Computed values

Rb2Pt3S4 (Fmmm), -3% biaxial strain in the (001) plane, other dimensions held by MACE-MPA-0 (machine-learned potential) (remark: doubtful: it relaxed to a cell whose proportions differ from the given one's by over 8%) => energy difference ΔE with respect to the unstrained lattice 14.92 meV atom⁻¹, avg. in-plane stress (+ = tension) -3.309 GPa
In$_{4}$Cd$_{3}$ (#166), under 3 GPa pressure by DFT-LDA (remark: doubtful) => density of electronic states g(E) within roughly 0.2 eV on either side of the Fermi level 0.384 states/eV per atom
Be$_{5}$Fe (#216) by HSE => net magnetization 0.39 μB per atom
BeMgHgSe$_{3}$ (#8) by GGA-PBEsol => volume per atom 23.4 Å^3/atom
BaNiO3-type BaTiSe$_{3}$, +2% [0001] uniaxial strain by r²SCAN => average transverse strain -0.307 %
Hf2Ge (I4/mcm), -1.5% uniaxial strain along [110] by r²SCAN => volume per atom 19.0 Å^3/atom
Cs$_{2}$SiH$_{6}$ (#225) by PET-OMAD-S (machine-learned potential) => B$_{0}$ 16 GPa
Ba4Al2Ge2AsP (Pm) by r²SCAN => photon energy at which the absorption coefficient reaches 10 μm⁻¹ 0.911 eV, optical constant k at λ = 193 nm 1.752
Ca$_{3}$Ni$_{8}$In (#160), under 20 GPa pressure by r²SCAN => density of electronic states g(E) within roughly 0.4 eV on either side of the Fermi level 0.661 states/eV per atom
CoB (P-6m2), on the lattice of RuB by WC => density of electronic states g(E) within roughly 0.2 eV on either side of the Fermi level 0.703 states/eV per atom, avg. Fermi velocity v$_{F}$ 2.585 10⁵ m/s, spin polarisation in the vicinity of the Fermi level -19.18 %, largest on-site spin moment 0.418 Bohr magnetons
Ti3C2 (R-3m), at 5 GPa by GGA-PBEsol => density of electronic states g(E) within roughly 0.2 eV on either side of the Fermi level 0.446 states/eV per atom
PdPtSi2 (P4mm), +0.5% uniaxial strain along [100] by HSE => computed energy gap 0.00 eV
LaPdSi2 (Cmcm) by r²SCAN => volume per atom 19.7 Å^3/atom
PbAg2GeS3Se (P21) by r²SCAN => directionally averaged hole effective mass (harmonic mean) 0.439 mₑ
V$_{3}$Nb$_{2}$ (#166) by BEEF-vdW => density of electronic states g(E) within roughly 0.2 eV on either side of the Fermi level 1.757 states/eV per atom
PtNi$_{7}$ (#187), +2.4% biaxial strain parallel to (0001), zero out-of-plane strain by r²SCAN => computed energy gap 0.00 eV